Q: What does RPBE-D3//r2SCAN+rVV10 give for N2H4 adsorbed on hydroxylated bixbyite Y2O3(111), with 3.1 bridging OH per nm² (coverage 0.52 per nm², intact) (remark: not checked against measurements)?
A: The adsorption energy, defined as E(adsorbate/surface) − E(surface) − E(free adsorbate) is -1.13 eV.

Q: What does r2SCAN+rVV10 give for C2H5/α-cristobalite SiO2(101), single-silanol density 4.9 nm⁻² (associative (non-dissociative) adsorption at 0.61 nm⁻²) (remark: this method missed its lab check)?
A: The adsorption energy, defined as E(adsorbate/surface) − E(surface) − E(free adsorbate) is -0.38 eV.

Q: What does rev-vdW-DF2 give for SiMe4 adsorbed on bare RuAl(110) (associative (non-dissociative) adsorption at 1.00 nm⁻²) (remark: the same calculation in r2SCAN+rVV10 missed its lab check)?
A: The adsorption energy, defined as E(adsorbate/surface) − E(surface) − E(free adsorbate) is -0.60 eV.

Q: What does rev-vdW-DF2 give for AlEt3 adsorbed on bare TiN(100) (associative (non-dissociative) adsorption at 0.86 nm⁻²) (remark: the same calculation in r2SCAN+rVV10 missed its lab check; counts from the monomer, though the vapour can be largely dimers)?
A: The adsorption energy, defined as E(adsorbate/surface) − E(surface) − E(free adsorbate) is -1.94 eV.

Task: estimate the RPBE-D3//r2SCAN+rVV10 result for CF3 on am-HfO2 with a surface OH concentration of 6.7×10¹⁴ cm⁻² (associative (non-dissociative) adsorption at 0.84 nm⁻²) (remark: not checked against measurements; one small patch, and a learned potential made the glass).
Answer: adsorption energy, defined as E(adsorbate/surface) − E(surface) − E(free adsorbate) -0.12 eV

Task: estimate the r2SCAN+rVV10 result for tBuOH adsorbed on bare C54-TiSi2(001) (coverage 0.64 per nm², intact) (remark: not checked against measurements; the thin slab distorts; the surface is metastable, as it has a lower form).
Answer: adsorption energy, defined as E(adsorbate/surface) − E(surface) − E(free adsorbate) -1.28 eV

Q: What does vdW-DF2 give for SiMe2Cl2 adsorbed on bare CoSi2(111), ending in a Si-Co-Si trilayer (associative (non-dissociative) adsorption at 0.91 nm⁻²) (remark: not checked against measurements; at best metastable, as a reacted form is lower in r2SCAN+rVV10)?
A: The adsorption energy, defined as E(adsorbate/surface) − E(surface) − E(free adsorbate) is -0.39 eV.

Q: What does optB88-vdW//rev-vdW-DF2 give for CH3CH2I* on (CH3)3CN-precovered Mo(110), 2.9 (CH3)3CN nm⁻² (1.75 nm² surface supercell) (remark: the same calculation in rev-vdW-DF2 missed its lab check on clean surfaces)?
A: The energy of adsorption (negative = exothermic) is -1.04 eV.

Q: What does r2SCAN+rVV10//rev-vdW-DF2 give for CH3CH(CH3)CHC(CH3)CH3 adsorbed on the Ru(10-11) surface (remark: the same calculation in rev-vdW-DF2 missed its lab check)?
A: The energy of adsorption (negative = exothermic) is -1.87 eV and the formation energy w.r.t. CH4(g) + H2(g) is 3.87 eV.

Task: estimate the optB88-vdW//rev-vdW-DF2 result for the NH3 adsorbate on the Al/Rh-terminated RhAl(110) facet (remark: the same calculation in rev-vdW-DF2 missed its lab check).
Answer: energy of adsorption (negative = exothermic) -0.85 eV

Task: estimate the ωB97M-V//r2SCAN+rVV10 result for trimethyl(pyrrolidino)silane adsorbed on Si(100)-(2×1), with one OH and one H on each dimer, and every OH on the same side of the row (coverage 0.85 per nm², intact) (remark: not checked against measurements).
Answer: adsorption energy, defined as E(adsorbate/surface) − E(surface) − E(free adsorbate) -0.89 eV

Q: What does rev-vdW-DF2//r2SCAN+rVV10 give for EtCpH adsorbed on hydroxylated α-Al2O3(0001), with 15.3 bridging OH per nm² (associative (non-dissociative) adsorption at 0.73 nm⁻²) (remark: not checked against measurements)?
A: The adsorption energy, defined as E(adsorbate/surface) − E(surface) − E(free adsorbate) is -0.66 eV.

Q: What does rev-vdW-DF2 give for CpH adsorbed on Sc/Si-terminated ScSi(010) (axes c < a < b) (remark: this method missed its lab check)?
A: The energy of adsorption (negative = exothermic) is -1.43 eV and the formation energy w.r.t. CH4(g) + H2(g) is 4.57 eV.

Task: estimate the HSE06-D3//r2SCAN+rVV10 result for MoO2Cl2 adsorbed on the clean p(2×2) Si0.5Ge0.5(100) surface with buckled dimers (associative (non-dissociative) adsorption at 0.82 nm⁻²) (remark: the same calculation in r2SCAN+rVV10 missed its lab check; one random arrangement of the alloy; at best metastable, as a reacted form is lower in r2SCAN+rVV10).
Answer: adsorption energy, defined as E(adsorbate/surface) − E(surface) − E(free adsorbate) -2.36 eV

Q: What does r2SCAN+rVV10//rev-vdW-DF2 give for EtCpH adsorbed on Ru/Si-terminated CsCl-type RuSi(110) (EtCpH: 1-ethylcyclopentadiene) (remark: the same calculation in rev-vdW-DF2 missed its lab check)?
A: The energy of adsorption (negative = exothermic) is -1.57 eV and the formation energy w.r.t. CH4(g) + H2(g) is 6.45 eV.

Task: estimate the r2SCAN+rVV10 result for HBr on the clean wurtzite ZnO(10-10) surface (associative (non-dissociative) adsorption at 0.75 nm⁻²) (remark: not checked against measurements; at best metastable, as a reacted form is lower in r2SCAN+rVV10).
Answer: adsorption energy, defined as E(adsorbate/surface) − E(surface) − E(free adsorbate) -0.64 eV